Simulation summary

Crystal, Case, Theory, Remark, Result
reaction CoCp(CO)2* → CoCp(CO)* + CO* on Al/Co-terminated CoAl(110), -, harmonic transition-state theory on RPBE//rev-vdW-DF2, the program warned about an electronic state; it probably has a faster way to split, decadic logarithm of the forward rate coefficient in s⁻¹ at 200 °C 11.8; decadic logarithm of the forward rate coefficient in s⁻¹ at 300 °C 11.9; decadic logarithm of the forward rate coefficient in s⁻¹ at 400 °C 11.9; base-10 logarithm of the per-site reverse rate constant in s⁻¹ at 300 °C and unit coverages 4.5; reactive sticking coefficient at 300 °C (log10) 0.0
*AlH(CH3)2 → *Al(CH3)2 + *H on Al3Ta(110) (Al-terminated), -, harmonic transition-state theory on optB88-vdW//rev-vdW-DF2, the same calculation in rev-vdW-DF2 missed its lab check on barriers, decadic logarithm of the forward rate coefficient in s⁻¹ at 200 °C 7.4; decadic logarithm of the forward rate coefficient in s⁻¹ at 300 °C 8.6; decadic logarithm of the forward rate coefficient in s⁻¹ at 400 °C 9.5; reactive sticking coefficient at 300 °C (log10) 0.0
the reaction CH3O* → CH3* + O* on Ir(111), -, harmonic transition-state theory on r²SCAN+rVV10//rev-vdW-DF2, the same calculation in rev-vdW-DF2 missed its lab check on barriers, decadic logarithm of the forward rate coefficient in s⁻¹ at 200 °C -2.0; decadic logarithm of the forward rate coefficient in s⁻¹ at 300 °C 0.6; decadic logarithm of the forward rate coefficient in s⁻¹ at 400 °C 2.5; base-10 logarithm of the per-site reverse rate constant in s⁻¹ at 300 °C and unit coverages -4.6
the reaction Ti(N(CH3)2)2(NH2)Cl* → Ti(N(CH3)2)2Cl* + NH2* on N/Ti-terminated TiN(100), -, harmonic transition-state theory on rev-vdW-DF2, this method missed its lab check on barriers, decadic logarithm of the forward rate coefficient in s⁻¹ at 200 °C -2.4; decadic logarithm of the forward rate coefficient in s⁻¹ at 300 °C 0.5; decadic logarithm of the forward rate coefficient in s⁻¹ at 400 °C 2.5; base-10 logarithm of the per-site reverse rate constant in s⁻¹ at 300 °C and unit coverages 10.3
*CH2C(CH)CH2 → *CH2C(C)CH2 + *H on RuAl(100) (Al-terminated), -, harmonic transition-state theory on rev-vdW-DF2, "this method missed its lab check on barriers; the barrier may be too low, as DFT didn't follow the whole path", decadic logarithm of the forward rate coefficient in s⁻¹ at 200 °C 0.2; decadic logarithm of the forward rate coefficient in s⁻¹ at 300 °C 2.5; decadic logarithm of the forward rate coefficient in s⁻¹ at 400 °C 4.0; base-10 logarithm of the per-site reverse rate constant in s⁻¹ at 300 °C and unit coverages 6.0
the reaction Ru(chd)(CO)3* → Ru(chd)(CO)2* + CO* on Ru/Si-terminated CsCl-type RuSi(110) precovered with 12.9 Si per nm², "1.7 nm² cell, chd: 1,3-cyclohexadiene", harmonic transition-state theory on optB88-vdW//rev-vdW-DF2, "the same calculation in rev-vdW-DF2 missed its lab check on clean surfaces' barriers; may be too fast, as any rise to the separated fragments isn't counted", decadic logarithm of the forward rate coefficient in s⁻¹ at 200 °C 0.5; decadic logarithm of the forward rate coefficient in s⁻¹ at 300 °C 2.3; decadic logarithm of the forward rate coefficient in s⁻¹ at 400 °C 3.7; reactive sticking coefficient at 300 °C (log10) -7.9
the reaction SiH3CH3* → SiH2CH3* + H* on Si-terminated tetragonal MoSi2(112) precovered with 14.5 F per nm², 1.24 nm² cell, harmonic transition-state theory on rev-vdW-DF2, "this method missed its lab check on clean surfaces' barriers; the surface itself rearranges; the layer has a lower arrangement that the search missed; the layer rearranges into a higher form than its reference, and a lower one may exist; may include a further rebuilding of the surface", decadic logarithm of the forward rate coefficient in s⁻¹ at 200 °C 2.7; decadic logarithm of the forward rate coefficient in s⁻¹ at 300 °C 4.1; decadic logarithm of the forward rate coefficient in s⁻¹ at 400 °C 5.2; base-10 logarithm of the per-site reverse rate constant in s⁻¹ at 300 °C and unit coverages 6.5
the reaction cyclo[CCCH(O)CHCH]* → cyclo[CCCCH(O)CH]* + H* on Ru(10-15), -, harmonic transition-state theory on r²SCAN+rVV10//rev-vdW-DF2, the same calculation in rev-vdW-DF2 missed its lab check on barriers, decadic logarithm of the forward rate coefficient in s⁻¹ at 200 °C 6.5; decadic logarithm of the forward rate coefficient in s⁻¹ at 300 °C 7.7; decadic logarithm of the forward rate coefficient in s⁻¹ at 400 °C 8.6; base-10 logarithm of the per-site reverse rate constant in s⁻¹ at 300 °C and unit coverages 6.3
the reaction C2H5* → CH3* + CH2* on Si-terminated MnP-type RhSi(011) (axes b < a < c), -, harmonic transition-state theory on RPBE//rev-vdW-DF2, -, decadic logarithm of the forward rate coefficient in s⁻¹ at 200 °C -12.1; decadic logarithm of the forward rate coefficient in s⁻¹ at 300 °C -7.7; decadic logarithm of the forward rate coefficient in s⁻¹ at 400 °C -4.7; base-10 logarithm of the per-site reverse rate constant in s⁻¹ at 300 °C and unit coverages -4.9
the reaction CHC(CF3)O* → CHC(CF2)O* + F* on Cu(111), -, harmonic transition-state theory on RPBE//rev-vdW-DF2, -, decadic logarithm of the forward rate coefficient in s⁻¹ at 200 °C -1.3; decadic logarithm of the forward rate coefficient in s⁻¹ at 300 °C 1.2; decadic logarithm of the forward rate coefficient in s⁻¹ at 400 °C 2.9; base-10 logarithm of the per-site reverse rate constant in s⁻¹ at 300 °C and unit coverages 9.5
CCCCC(a) → CCC(a) + C2(a) at the Si-terminated TaSi2(10-12) surface, -, harmonic transition-state theory on r²SCAN+rVV10//rev-vdW-DF2, the same calculation in rev-vdW-DF2 missed its lab check on barriers; the surface itself rearranges, decadic logarithm of the forward rate coefficient in s⁻¹ at 200 °C 4.6; decadic logarithm of the forward rate coefficient in s⁻¹ at 300 °C 6.2; decadic logarithm of the forward rate coefficient in s⁻¹ at 400 °C 7.3; base-10 logarithm of the per-site reverse rate constant in s⁻¹ at 300 °C and unit coverages 2.5
surface step Rh(CH2CHCH2)(CO)2* + H* → Rh(CO)2* + CH3CHCH2* on the Al/Rh-terminated (110) face of RhAl, -, harmonic transition-state theory on RPBE//rev-vdW-DF2, "the saddle is only one stage's, and another may be higher; DFT didn't follow the whole path", "log10 of the forward rate constant in s⁻¹ at 200 °C, per site at unit coverages 2.5; log10 of the forward rate constant in s⁻¹ at 300 °C, per site at unit coverages 4.3; log10 of the forward rate constant in s⁻¹ at 400 °C, per site at unit coverages 5.6; base-10 logarithm of the per-site reverse rate constant in s⁻¹ at 300 °C and unit coverages 2.6"
"reaction CH3CH(O)CH2NCH(a) → CH3CH(O)CH2NC(a) + H(a) on δ-Ni2Si(100), Ni termination, b < a < c axis convention", -, harmonic transition-state theory on RPBE//rev-vdW-DF2, -, decadic logarithm of the forward rate coefficient in s⁻¹ at 200 °C 3.7; decadic logarithm of the forward rate coefficient in s⁻¹ at 300 °C 5.5; decadic logarithm of the forward rate coefficient in s⁻¹ at 400 °C 6.7; base-10 logarithm of the per-site reverse rate constant in s⁻¹ at 300 °C and unit coverages 5.7
reaction Al(CH3CH(CH2)CH3)2(CH3)* → Al(CH3CH(CH2)CH3)(CH3)* + CH3CH(CH2)CH3* on Al-terminated γ-TiAl(110), -, harmonic transition-state theory on optB88-vdW//rev-vdW-DF2, the same calculation in rev-vdW-DF2 missed its lab check on barriers, decadic logarithm of the forward rate coefficient in s⁻¹ at 200 °C 11.9; decadic logarithm of the forward rate coefficient in s⁻¹ at 300 °C 12.1; decadic logarithm of the forward rate coefficient in s⁻¹ at 400 °C 12.3; base-10 logarithm of the per-site reverse rate constant in s⁻¹ at 300 °C and unit coverages 9.3; reactive sticking coefficient at 300 °C (log10) 0.0
"*SiH3Cl → *SiH2Cl + *H on t-WSi2(112) (tetragonal phase, Si-terminated)", -, harmonic transition-state theory on RPBE//rev-vdW-DF2, "the saddle is mainly another motion than the bond's breaking; the reactant is unbound in this method, so this means little", decadic logarithm of the forward rate coefficient in s⁻¹ at 200 °C 8.8; decadic logarithm of the forward rate coefficient in s⁻¹ at 300 °C 9.2; decadic logarithm of the forward rate coefficient in s⁻¹ at 400 °C 9.5
*CH2CHCO + *O → *CHCHCO + *OH on Rh(111), -, harmonic transition-state theory on rev-vdW-DF2, this method missed its lab check on barriers, "log10 of the forward rate constant in s⁻¹ at 200 °C, per site at unit coverages -0.7; log10 of the forward rate constant in s⁻¹ at 300 °C, per site at unit coverages 1.8; log10 of the forward rate constant in s⁻¹ at 400 °C, per site at unit coverages 3.5; base-10 logarithm of the per-site reverse rate constant in s⁻¹ at 300 °C and unit coverages 3.4"
COH* → OH* + C* on Si-terminated NiSi2(111), -, harmonic transition-state theory on r²SCAN+rVV10//rev-vdW-DF2, the same calculation in rev-vdW-DF2 missed its lab check on barriers, decadic logarithm of the forward rate coefficient in s⁻¹ at 200 °C 6.4; decadic logarithm of the forward rate coefficient in s⁻¹ at 300 °C 7.6; decadic logarithm of the forward rate coefficient in s⁻¹ at 400 °C 8.4; base-10 logarithm of the per-site reverse rate constant in s⁻¹ at 300 °C and unit coverages -0.4
the reaction NiCp2* → Ni(cyclo[CCHCHCHCH])(Cp)* + H* on Ni/Si-terminated NiSi(111) precovered with 2.6 Si per nm², 1.54 nm² cell, harmonic transition-state theory on rev-vdW-DF2, "this method missed its lab check on clean surfaces' barriers; may be too fast, as any rise to the separated fragments isn't counted", decadic logarithm of the forward rate coefficient in s⁻¹ at 200 °C 2.9; decadic logarithm of the forward rate coefficient in s⁻¹ at 300 °C 4.9; decadic logarithm of the forward rate coefficient in s⁻¹ at 400 °C 6.3; reactive sticking coefficient at 300 °C (log10) -0.4
acac* + CH3OH* → Hacac* + CH3O* on Ni(111), "Hacac: acetylacetone (enol), acac: acetylacetonate", harmonic transition-state theory on r²SCAN+rVV10//rev-vdW-DF2, the same calculation in rev-vdW-DF2 missed its lab check on barriers, "log10 of the forward rate constant in s⁻¹ at 200 °C, per site at unit coverages 11.8; log10 of the forward rate constant in s⁻¹ at 300 °C, per site at unit coverages 11.8; log10 of the forward rate constant in s⁻¹ at 400 °C, per site at unit coverages 11.9; base-10 logarithm of the per-site reverse rate constant in s⁻¹ at 300 °C and unit coverages 11.5"
Langmuir–Hinshelwood step SiCl* + H* → HCl* + Si* on Co/Si-terminated CoSi(100), -, harmonic transition-state theory on RPBE//rev-vdW-DF2, -, "log10 of the forward rate constant in s⁻¹ at 200 °C, per site at unit coverages 2.5; log10 of the forward rate constant in s⁻¹ at 300 °C, per site at unit coverages 4.4; log10 of the forward rate constant in s⁻¹ at 400 °C, per site at unit coverages 5.7; base-10 logarithm of the per-site reverse rate constant in s⁻¹ at 300 °C and unit coverages 11.1"
*C2H2 + *O → *CHC + *OH on W(110), -, harmonic transition-state theory on r²SCAN+rVV10//rev-vdW-DF2, the same calculation in rev-vdW-DF2 missed its lab check on barriers, "log10 of the forward rate constant in s⁻¹ at 200 °C, per site at unit coverages -7.0; log10 of the forward rate constant in s⁻¹ at 300 °C, per site at unit coverages -3.5; log10 of the forward rate constant in s⁻¹ at 400 °C, per site at unit coverages -1.0; base-10 logarithm of the per-site reverse rate constant in s⁻¹ at 300 °C and unit coverages 7.7"
CHCCH(ads) → CHCC(ads) + H(ads) on ε-TaN(10-11) (N termination), -, harmonic transition-state theory on RPBE//rev-vdW-DF2, -, decadic logarithm of the forward rate coefficient in s⁻¹ at 200 °C 6.1; decadic logarithm of the forward rate coefficient in s⁻¹ at 300 °C 7.5; decadic logarithm of the forward rate coefficient in s⁻¹ at 400 °C 8.5; base-10 logarithm of the per-site reverse rate constant in s⁻¹ at 300 °C and unit coverages 3.9
SiF2I* → SiFI* + F* step on the Si-terminated PtSi(011) slab (axes b < a < c), -, harmonic transition-state theory on r²SCAN+rVV10//rev-vdW-DF2, the same calculation in rev-vdW-DF2 missed its lab check on barriers, decadic logarithm of the forward rate coefficient in s⁻¹ at 200 °C 5.8; decadic logarithm of the forward rate coefficient in s⁻¹ at 300 °C 7.0; decadic logarithm of the forward rate coefficient in s⁻¹ at 400 °C 7.8; base-10 logarithm of the per-site reverse rate constant in s⁻¹ at 300 °C and unit coverages 4.8
CH2NH* dissociation to CHNH* + H* on the CoSi2(110) surface exposing both Co and Si, -, harmonic transition-state theory on RPBE//rev-vdW-DF2, -, decadic logarithm of the forward rate coefficient in s⁻¹ at 200 °C 6.2; decadic logarithm of the forward rate coefficient in s⁻¹ at 300 °C 7.4; decadic logarithm of the forward rate coefficient in s⁻¹ at 400 °C 8.2; base-10 logarithm of the per-site reverse rate constant in s⁻¹ at 300 °C and unit coverages 9.1; reactive sticking coefficient at 300 °C (log10) 0.0